DFT results

Crystal, Space group, System, Theory, Result
rhombohedral WTa2B6, R-3m, -, HSE06, bulk modulus 317 GPa
triclinic GaAlZn2Ag2Te6, P1, at 1.5 GPa, HSE06, lowest optical phonon at the zone centre (negative if imaginary) 32.95 cm⁻¹